HSE06 predicts that a regular As-As bond with added NH near the interface of Al2O3 on As-terminated In0.5Ga0.5As(001) (1.2 Å inside the In₀.₅Ga₀.₅As from interface 1, where its top As-terminated (001) surface meets Al₂O₃) (remark: one site in one model; one charge is only metastable; a lower structure may be missing; the passivant doesn't stay bonded at the defect; includes a wider rearrangement of the stack; this method missed its lab check) has a defect transition level (+2/+1) above EV of In₀.₅Ga₀.₅As of -0.30 eV.
HSE06 predicts that near-interface In_P in the pseudomorphic In₀.₅Ga₀.₅As/InP(001) heterostructure (8.1 Å inside the InP layer from interface no. 1, 4-fold In coordination) (remark: one site in one model; this method missed its lab check) has a defect transition level (+1/0) above EV of In₀.₅Ga₀.₅As of 0.14 eV, a (+1/0) charge transition level below the CBM of In₀.₅Ga₀.₅As of 0.37 eV, a defect transition level (+1/0) above EV of InP of 0.60 eV, a (+1/0) charge transition level below the CBM of InP of 0.72 eV, a defect transition level (0/-1) above EV of In₀.₅Ga₀.₅As of 0.47 eV and a (0/-1) charge transition level below the CBM of In₀.₅Ga₀.₅As of 0.05 eV.